According to r2SCAN with half a core hole, an O atom (neighbours Zn at 1.87 Å (which has 4 O), In at 2.16 Å (6 O), In at 2.25 Å (5 O), In at 2.26 Å (5 O); 2.75 Å from the defect) at an O vacancy (charge +2; the missing O was bonded to 3 In and 1 Zn; nearest metals In at 2.2 Å, In at 2.2 Å, In at 2.4 Å, Zn at 2.9 Å and In at 3.6 Å) in amorphous In-Ga-Zn oxide (In:Ga:Zn = 2:1:1) (1 eV broadening, energy scale calibrated to ZnO's measured peak) (remark: not checked against measurements; a learned potential made the glass; includes a lasting rearrangement of the glass) has a peak cross-section of the O K-edge absorption (1st of 4 peaks) of 1.14 Mb, a peak cross-section of the O K-edge absorption (2nd of 4 peaks) of 0.86 Mb, a peak cross-section of the O K-edge absorption (3rd of 4 peaks) of 0.57 Mb and a peak cross-section of the O K-edge absorption (4th of 4 peaks) of 0.59 Mb.